{"compound": "O3 adsorbate on a hydroxylated α-Al2O3(0001) surface with a bridging OH coverage of 15.3 per nm²", "system": "non-dissociative adsorption, θ = 0.73 nm⁻²", "method": "r2SCAN+rVV10", "remark": "the gap nearly closes, so it's sensitive to the cell and method", "surface preparation energy (distortion to the adsorption geometry) [eV]": 0.02, "adsorbate preparation energy [eV]": 0.01, "interaction energy (E_int) of the distorted fragments, adsorbate and surface [eV]": -0.49, "nonlocal dispersion component of E_ads [eV]": -0.15, "ΔZPE_ads [eV]": 0.03, "harmonic wavenumber of the highest-frequency adsorbate mode [cm-1]": 1174}
{"compound": "NH2 on clean Cu2O(111)", "system": "non-dissociative adsorption, θ = 0.81 nm⁻²", "method": "r2SCAN+rVV10", "remark": "distant slab atoms move, so it may depend on the cell's size; the surface is metastable, as it has a lower form", "surface preparation energy (distortion to the adsorption geometry) [eV]": 0.44, "adsorbate preparation energy [eV]": 0.03, "interaction energy (E_int) of the distorted fragments, adsorbate and surface [eV]": -3.32, "nonlocal dispersion component of E_ads [eV]": -0.13, "ΔZPE_ads [eV]": 0.20, "harmonic wavenumber of the highest-frequency adsorbate mode [cm-1]": 3543}
{"compound": "tBuOH adsorbed on bare Cu(111)", "system": "non-dissociative adsorption, θ = 1.14 nm⁻²", "method": "r2SCAN+rVV10", "surface preparation energy (distortion to the adsorption geometry) [eV]": 0.04, "adsorbate preparation energy [eV]": 0.03, "interaction energy (E_int) of the distorted fragments, adsorbate and surface [eV]": -0.81, "nonlocal dispersion component of E_ads [eV]": -0.38}
{"compound": "HCl adsorbed on α-quartz SiO2(10-10) with 7.6 vicinal silanols per nm²", "system": "non-dissociative adsorption, θ = 0.76 nm⁻²", "method": "r2SCAN+rVV10", "surface preparation energy (distortion to the adsorption geometry) [eV]": 0.18, "adsorbate preparation energy [eV]": 0.05, "interaction energy (E_int) of the distorted fragments, adsorbate and surface [eV]": -0.63, "nonlocal dispersion component of E_ads [eV]": -0.10, "ΔZPE_ads [eV]": 0.06, "harmonic wavenumber of the highest-frequency adsorbate mode [cm-1]": 2239}
{"compound": "Si2Cl6 adsorbed on OH-terminated 4H-SiC(0001), with one OH on each top Si atom", "system": "non-dissociative adsorption, θ = 1.02 nm⁻²", "method": "r2SCAN+rVV10", "remark": "an idealized termination", "surface preparation energy (distortion to the adsorption geometry) [eV]": 0.00, "adsorbate preparation energy [eV]": 0.07, "interaction energy (E_int) of the distorted fragments, adsorbate and surface [eV]": -0.55, "nonlocal dispersion component of E_ads [eV]": -0.42}
{"compound": "MoF6 adsorbed on the clean p(2×2) Si0.5Ge0.5(100) surface with buckled dimers", "system": "non-dissociative adsorption, θ = 0.82 nm⁻²", "method": "r2SCAN+rVV10", "remark": "partly dissociated, with a bond stretched by over 18%; the gap nearly closes, so it's sensitive to the cell and method; one random arrangement of the alloy", "surface preparation energy (distortion to the adsorption geometry) [eV]": 0.72, "adsorbate preparation energy [eV]": 3.27, "interaction energy (E_int) of the distorted fragments, adsorbate and surface [eV]": -6.56, "nonlocal dispersion component of E_ads [eV]": -0.27}
{"compound": "hexafluoroacetylacetone (enol) adsorbed on bare monoclinic ZrO2(-111)", "system": "non-dissociative adsorption, θ = 0.75 nm⁻²", "method": "r2SCAN+rVV10", "remark": "at best metastable, as a reacted form is lower in r2SCAN+rVV10", "surface preparation energy (distortion to the adsorption geometry) [eV]": 1.66, "adsorbate preparation energy [eV]": 2.43, "interaction energy (E_int) of the distorted fragments, adsorbate and surface [eV]": -6.55, "nonlocal dispersion component of E_ads [eV]": -0.68}
{"compound": "trifluoroacetylacetone (enol) adsorbed on bare Si(100), with buckled dimers (p(2×2))", "system": "non-dissociative adsorption, θ = 0.85 nm⁻²", "method": "r2SCAN+rVV10", "surface preparation energy (distortion to the adsorption geometry) [eV]": 0.39, "adsorbate preparation energy [eV]": 3.65, "interaction energy (E_int) of the distorted fragments, adsorbate and surface [eV]": -7.01, "nonlocal dispersion component of E_ads [eV]": -0.42}
{"compound": "In(NMe2)3 adsorbed on hydroxylated wurtzite ZnO(0001), with 5.6 bridging OH per nm²", "system": "non-dissociative adsorption, θ = 0.92 nm⁻²", "method": "r2SCAN+rVV10", "remark": "the slab has an unscreened polarization field; a bond of the surface opens", "surface preparation energy (distortion to the adsorption geometry) [eV]": 1.98, "adsorbate preparation energy [eV]": 1.39, "interaction energy (E_int) of the distorted fragments, adsorbate and surface [eV]": -7.24, "nonlocal dispersion component of E_ads [eV]": -0.85}
{"compound": "SiH2 on NH-terminated TiN(111), with 1 ML NH in the next-layer N sites", "system": "non-dissociative adsorption, θ = 1.08 nm⁻²", "method": "r2SCAN+rVV10", "remark": "an idealized termination", "surface preparation energy (distortion to the adsorption geometry) [eV]": 2.82, "adsorbate preparation energy [eV]": 0.10, "interaction energy (E_int) of the distorted fragments, adsorbate and surface [eV]": -6.07, "nonlocal dispersion component of E_ads [eV]": -0.22, "ΔZPE_ads [eV]": 0.22, "harmonic wavenumber of the highest-frequency adsorbate mode [cm-1]": 2143}
{"compound": "SiH3(NMe2) adsorbed on a free monolayer of MoS2, with one top S in 16 missing", "system": "non-dissociative adsorption, θ = 0.72 nm⁻²", "method": "r2SCAN+rVV10", "surface preparation energy (distortion to the adsorption geometry) [eV]": 0.00, "adsorbate preparation energy [eV]": 0.00, "interaction energy (E_int) of the distorted fragments, adsorbate and surface [eV]": -0.47, "nonlocal dispersion component of E_ads [eV]": -0.32}
{"compound": "CH4 adsorbate on the clean (0001) surface of titanium", "system": "non-dissociative adsorption, θ = 0.84 nm⁻²", "method": "r2SCAN+rVV10", "remark": "the slab's magnetism is unchecked; the slab's magnetism is probably much exaggerated", "surface preparation energy (distortion to the adsorption geometry) [eV]": 0.00, "adsorbate preparation energy [eV]": 0.00, "interaction energy (E_int) of the distorted fragments, adsorbate and surface [eV]": -0.13, "nonlocal dispersion component of E_ads [eV]": -0.09, "ΔZPE_ads [eV]": 0.00, "harmonic wavenumber of the highest-frequency adsorbate mode [cm-1]": 3147}
{"compound": "1,3-dimethylimidazol-2-ylidene adsorbed on bare Mo(110)", "system": "non-dissociative adsorption, θ = 0.89 nm⁻²", "method": "r2SCAN+rVV10", "surface preparation energy (distortion to the adsorption geometry) [eV]": 0.28, "adsorbate preparation energy [eV]": 3.53, "interaction energy (E_int) of the distorted fragments, adsorbate and surface [eV]": -7.51, "nonlocal dispersion component of E_ads [eV]": -0.73}
{"compound": "SiHMe3 adsorbed on β-Si3N4(0001) with 6.0 OH and 6.0 NH per nm²", "system": "coverage 0.67 per nm², intact", "method": "r2SCAN+rVV10", "remark": "the surface is metastable, as it has a lower form", "surface preparation energy (distortion to the adsorption geometry) [eV]": 0.02, "adsorbate preparation energy [eV]": 0.02, "interaction energy (E_int) of the distorted fragments, adsorbate and surface [eV]": -0.62, "nonlocal dispersion component of E_ads [eV]": -0.33}
{"compound": "Ru(EtCp)2 adsorbed on amorphous HfO2 with 6.7 OH per nm²", "system": "non-dissociative adsorption, θ = 0.84 nm⁻²", "method": "r2SCAN+rVV10", "remark": "one small patch, and a learned potential made the glass", "surface preparation energy (distortion to the adsorption geometry) [eV]": 0.06, "adsorbate preparation energy [eV]": 0.06, "interaction energy (E_int) of the distorted fragments, adsorbate and surface [eV]": -1.47, "nonlocal dispersion component of E_ads [eV]": -0.84}
{"compound": "EtCOOH adsorbed on bare RuO2(110)", "system": "non-dissociative adsorption, θ = 0.85 nm⁻²", "method": "r2SCAN+rVV10", "remark": "the slab's magnetism is unchecked; the slab's magnetism is probably much exaggerated; at best metastable, as a reacted form is lower in r2SCAN+rVV10", "surface preparation energy (distortion to the adsorption geometry) [eV]": 0.14, "adsorbate preparation energy [eV]": 0.42, "interaction energy (E_int) of the distorted fragments, adsorbate and surface [eV]": -2.46, "nonlocal dispersion component of E_ads [eV]": -0.34}